Formula & Symmetry & Case & Theory & Remark & Result \\
\hline
wurtzite GaN & P63mc & interstitial W, charge +1, spin 1/2, about Cs symmetry, nucleus: N with 3 Ga at 1.96 to 2.00 Å and 1 W at 2.15 Å, 2.15 Å from the atom with the most spin, mean of 2 alike & r2SCAN on HSE06 geometries & in a test radical the isotropic part was over 25% off the all-electron value & isotropic ¹⁴N hyperfine coupling a 7.34 MHz; axial ¹⁴N hyperfine coupling b (A∥ = a + 2b) 3.54 MHz \\
Ru$_2$Al$_3$ & I4/mmm & vacancy-mediated germanium diffusion, starting from Ge on Ru's site and a vacancy of Ru, whose lowest pair has Ge moved to Al's site & PBEsol on r2SCAN geometries & the same calculation in r2SCAN missed its lab check; an upper bound & activation energy of diffusion at a fixed vacancy concentration 2.65 eV \\